First-principles data

DFT-PBEsol predicts that fluorine substituting for oxygen in cubic indium sesquioxide (net charge +1 e) has a shortest F–In interatomic distance of 2.23 angstrom, a k_stretch(F–In) for the nearest In of 2.8 eV/Å², a 2nd shortest F-In interatomic distance around F of 2.30 angstrom, a F–In stretching force constant for the 2nd nearest In atom of 1.5 eV/Å², a 3rd shortest F–In interatomic distance of 2.36 angstrom and a F–In bond-stretching force constant k (3rd closest In atom) of 0.7 eV/Å².